HSE06 hybrid DFT run on Y2SiS [I41/amd], neutral sulfur interstitial (S_{i}), 32-atom cell finished: density of states N(E) averaged over approximately E_F ± 0.4 eV = 0.168 states/eV per atom
DFT (PBEsol) run on Ag5ZnAs [P4/mmm] (remark: doubtful: it relaxed to a cell whose proportions differ from the given one's by over 8%) finished: density of states N(E) averaged over approximately E_F ± 0.4 eV = 0.340 states/eV per atom
HSE06 hybrid DFT run on Mg5In6Ga [Immm] finished: density of states N(E) averaged over approximately E_F ± 0.4 eV = 0.347 states/eV per atom
HSE06 hybrid DFT run on Sr5Bi3 [P63/mcm], strontium-site yttrium (YSr) (3-fold site), 1 in 20 finished: density of states N(E) averaged over approximately E_F ± 0.4 eV = 0.231 states/eV per atom
HSE12s run on HfZr2MoC4 [P-1], carbon-site germanium (GeC) (next to 2 Hf, 1 Mo and 3 Zr), 1 in 16 finished: density of states N(E) averaged over approximately E_F ± 0.4 eV = 0.269 states/eV per atom
HSE03 run on ordered VMoGe1.5Si2.5 [Amm2], vanadium-site titanium (Ti_{V}) (next to 3 Ge and 7 Si), 1 in 6 finished: density of states N(E) averaged over approximately E_F ± 0.4 eV = 0.293 states/eV per atom
DFT (PBEsol) run on K2TiFeO6 [P4mm], neutral O vacancy (next to 1 Ti), 40-atom cell finished: density of states N(E) averaged over approximately E_F ± 0.4 eV = 0.266 states/eV per atom, spin polarisation of the electronic states near the Fermi level = 9.93 %, net spin magnetisation per cell = 12.15 μ_B, largest local magnetic moment (spin contribution) = 2.899 μ_B
r2SCAN+SOC run on Zr3Zn4Se [I4/mcm], In substituting for Zn, 1 in 16 finished: density of states N(E) averaged over approximately E_F ± 0.4 eV = 0.474 states/eV per atom
HSEsol run on SrLa5In6 [Immm] finished: density of states N(E) averaged over approximately E_F ± 0.4 eV = 0.521 states/eV per atom
r2SCAN meta-GGA run on La3In4Ge [I4/mcm], indium-site tin (SnIn), 1 in 16 (remark: doubtful: the cells may differ in a second way, such as a distortion that only some of them made, so their differences needn't come from the stated change) finished: density of states N(E) averaged over approximately E_F ± 0.4 eV = 0.595 states/eV per atom
r2SCAN meta-GGA run on Hf3Zr2Nb2N7 [R3m] finished: density of states N(E) averaged over approximately E_F ± 0.4 eV = 0.335 states/eV per atom, Voigt–Reuss–Hill shear modulus = 164.6 GPa, E_Hill = 413.1 GPa, C11 = 491.9 GPa, C12 = 155.0 GPa, C13 = 199.6 GPa
DFT (PBEsol) run on Ta5Ni4P4 [P-1] finished: density of states N(E) averaged over approximately E_F ± 0.4 eV = 0.407 states/eV per atom